{"formula": "tetragonal MgPd5P", "sg": "P4/mmm, tetragonal", "case": "diffusion of interstitial magnesium, path: the easiest", "xc": "r²SCAN on a learned potential's paths", "migration barrier [eV]": 2.07}
{"formula": "orthorhombic Ta3S2", "sg": "Aem2, orthorhombic", "case": "dilute solid solution of manganese", "xc": "r²SCAN", "remark": "it replaces Ta; with a chemical potential of -0.21 eV for the replaced atom", "heat of solution from its element [eV]": 1.10}